Simulation summary

an isolated pair of neutral Ag and Sb atoms, lowest electronic state found, head-on collision, by centre-of-mass energy
functional: scalar-relativistic Hartree-Fock
remark: not checked against measurements
distance of closest approach (at 1 eV): 2.217 Å
distance of closest approach (at 3 eV): 2.038 Å
distance of closest approach (at 10 eV): 1.778 Å
distance of closest approach (at 30 eV): 1.519 Å
distance of closest approach (at 100 eV): 1.238 Å
distance of closest approach (at 300 eV): 0.983 Å

Al–Kr pair (neutral atoms, isolated), lowest state identified, atoms colliding head-on, vs. initial relative kinetic energy
functional: scalar-relativistic PBE0
remark: not checked against measurements
distance of closest approach (at 1000 eV): 0.4961 Å
distance of closest approach (at 3000 eV): 0.3237 Å

Sb–Os pair (neutral atoms, isolated), lowest state identified, atoms colliding head-on, vs. initial relative kinetic energy
functional: scalar-relativistic ωB97M-V
remark: not checked against measurements
distance of closest approach (at 1000 eV): 0.752 Å
distance of closest approach (at 3000 eV): 0.554 Å

an isolated pair of neutral Be and La atoms, lowest electronic state found, head-on collision, by centre-of-mass energy
functional: scalar-relativistic CCSD(T)
remark: not checked against measurements; less sure, as one determinant describes the pair poorly
distance of closest approach (at 3 eV): 1.790 Å

an isolated pair of neutral Mg and Ga atoms, lowest electronic state found, head-on collision, by centre-of-mass energy
functional: scalar-relativistic MP2
remark: not checked against measurements
distance of closest approach (at 1000 eV): 0.451 Å
distance of closest approach (at 3000 eV): 0.2982 Å

K–Au pair (neutral atoms, isolated), lowest state identified, atoms colliding head-on, vs. initial relative kinetic energy
functional: scalar-relativistic PBE0
remark: not checked against measurements
distance of closest approach (at 1 eV): 1.984 Å
distance of closest approach (at 3 eV): 1.858 Å
distance of closest approach (at 10 eV): 1.631 Å
distance of closest approach (at 30 eV): 1.382 Å
distance of closest approach (at 100 eV): 1.099 Å
distance of closest approach (at 300 eV): 0.859 Å

H–Cs pair (neutral atoms, isolated), lowest state identified, atoms colliding head-on, vs. initial relative kinetic energy
functional: scalar-relativistic MP2
remark: not checked against measurements
distance of closest approach (at 1000 eV): 0.214 Å
distance of closest approach (at 3000 eV): 0.1138 Å

Cr–Y pair (neutral atoms, isolated), lowest state identified, atoms colliding head-on, vs. initial relative kinetic energy
functional: scalar-relativistic Hartree-Fock
remark: not checked against measurements
distance of closest approach (at 3 eV): 2.091 Å
distance of closest approach (at 10 eV): 1.643 Å
distance of closest approach (at 30 eV): 1.330 Å
distance of closest approach (at 100 eV): 1.038 Å
distance of closest approach (at 300 eV): 0.808 Å
distance of closest approach (at 1000 eV): 0.579 Å

an isolated pair of neutral Y and Ir atoms, lowest electronic state found, head-on collision, by centre-of-mass energy
functional: scalar-relativistic MP2
remark: not checked against measurements; less sure, as one determinant describes the pair poorly
distance of closest approach (at 1000 eV): 0.712 Å

an isolated pair of neutral Cu and Bi atoms, lowest electronic state found, head-on collision, by centre-of-mass energy
functional: scalar-relativistic MP2
remark: not checked against measurements; lacks spin-orbit coupling, which matters here
distance of closest approach (at 1 eV): 1.908 Å
distance of closest approach (at 3 eV): 1.808 Å
distance of closest approach (at 10 eV): 1.624 Å
distance of closest approach (at 30 eV): 1.408 Å
distance of closest approach (at 100 eV): 1.149 Å

F–Ga pair (neutral atoms, isolated), lowest state identified, atoms colliding head-on, vs. initial relative kinetic energy
functional: scalar-relativistic ωB97M-V
remark: not checked against measurements
distance of closest approach (at 1000 eV): 0.408 Å
distance of closest approach (at 3000 eV): 0.2652 Å

Cd–I pair (neutral atoms, isolated), lowest state identified, atoms colliding head-on, vs. initial relative kinetic energy
functional: scalar-relativistic CCSD(T)
remark: not checked against measurements; less sure, as one determinant describes the pair poorly
distance of closest approach (at 300 eV): 0.996 Å

Cd–Hf pair (neutral atoms, isolated), lowest state identified, atoms colliding head-on, vs. initial relative kinetic energy
functional: scalar-relativistic CCSD(T)
remark: not checked against measurements
distance of closest approach (at 300 eV): 0.963 Å

Ca–La pair (neutral atoms, isolated), lowest state identified, atoms colliding head-on, vs. initial relative kinetic energy
functional: scalar-relativistic CCSD(T)
remark: not checked against measurements; less sure, as one determinant describes the pair poorly
distance of closest approach (at 1 eV): 2.612 Å
distance of closest approach (at 3 eV): 2.195 Å

an isolated pair of neutral Mg and Cu atoms, lowest electronic state found, head-on collision, by centre-of-mass energy
functional: scalar-relativistic ωB97M-V
remark: not checked against measurements
distance of closest approach (at 1000 eV): 0.4401 Å
distance of closest approach (at 3000 eV): 0.2909 Å

O–Pd pair (neutral atoms, isolated), lowest state identified, atoms colliding head-on, vs. initial relative kinetic energy
functional: scalar-relativistic MP2
remark: not checked against measurements
distance of closest approach (at 1000 eV): 0.4508 Å

Mg–Mo pair (neutral atoms, isolated), lowest state identified, atoms colliding head-on, vs. initial relative kinetic energy
functional: scalar-relativistic LDA
remark: not checked against measurements
distance of closest approach (at 1000 eV): 0.500 Å
distance of closest approach (at 3000 eV): 0.3293 Å

Ar–In pair (neutral atoms, isolated), lowest state identified, atoms colliding head-on, vs. initial relative kinetic energy
functional: scalar-relativistic CCSD(T)
remark: not checked against measurements
distance of closest approach (at 1000 eV): 0.589 Å
distance of closest approach (at 3000 eV): 0.3974 Å

Cr–Xe pair (neutral atoms, isolated), lowest state identified, atoms colliding head-on, vs. initial relative kinetic energy
functional: scalar-relativistic ωB97M-V
remark: not checked against measurements
distance of closest approach (at 1 eV): 2.397 Å
distance of closest approach (at 3 eV): 2.089 Å
distance of closest approach (at 10 eV): 1.757 Å
distance of closest approach (at 30 eV): 1.458 Å
distance of closest approach (at 100 eV): 1.142 Å
distance of closest approach (at 300 eV): 0.875 Å

C–Fe pair (neutral atoms, isolated), lowest state identified, atoms colliding head-on, vs. initial relative kinetic energy
functional: scalar-relativistic PBE0
remark: not checked against measurements
distance of closest approach (at 1000 eV): 0.3349 Å
distance of closest approach (at 3000 eV): 0.2075 Å

Cr–Ge pair (neutral atoms, isolated), lowest state identified, atoms colliding head-on, vs. initial relative kinetic energy
functional: scalar-relativistic MP2
remark: not checked against measurements
distance of closest approach (at 1000 eV): 0.535 Å
distance of closest approach (at 3000 eV): 0.3778 Å

K–Tc pair (neutral atoms, isolated), lowest state identified, atoms colliding head-on, vs. initial relative kinetic energy
functional: scalar-relativistic CCSD(T)
remark: not checked against measurements
distance of closest approach (at 3 eV): 1.941 Å
distance of closest approach (at 10 eV): 1.605 Å
distance of closest approach (at 30 eV): 1.338 Å
distance of closest approach (at 100 eV): 1.042 Å
distance of closest approach (at 300 eV): 0.807 Å
distance of closest approach (at 1000 eV): 0.568 Å

an isolated pair of neutral Ar and Tl atoms, lowest electronic state found, head-on collision, by centre-of-mass energy
functional: scalar-relativistic r²SCAN
remark: not checked against measurements
distance of closest approach (at 300 eV): 0.872 Å
distance of closest approach (at 1000 eV): 0.630 Å
distance of closest approach (at 3000 eV): 0.4404 Å

O–Cr pair (neutral atoms, isolated), lowest state identified, atoms colliding head-on, vs. initial relative kinetic energy
functional: scalar-relativistic CCSD(T)
remark: not checked against measurements
distance of closest approach (at 1 eV): 1.235 Å
distance of closest approach (at 3 eV): 1.190 Å
distance of closest approach (at 10 eV): 1.085 Å
distance of closest approach (at 30 eV): 0.928 Å
distance of closest approach (at 100 eV): 0.725 Å
distance of closest approach (at 300 eV): 0.553 Å